DFT results

At the HSE06 on r2SCAN geometries (VASP) level, Sb on Ge's site at the extrinsic stacking fault on (111) in cubic Ge (Fd-3m, #227) (net charge +1, measured from its energy on the bulk site) (remark: not checked against measurements) shows a segregation energy in a cubic-stacked layer 1.2 Å from the fault centre of -0.023 eV and an E_seg (hexagonal stacking, 2.0 Å from the fault midplane) of -0.048 eV. According to r2SCAN-D4//ωB97X-D3(BJ), the reaction TaCl2(NH2)(g) → TaCl(NH2)(g) + Cl(g) (remark: not checked against measurements; a ground state's spin is unsure) has a BDE at 0 K of 5.04 eV.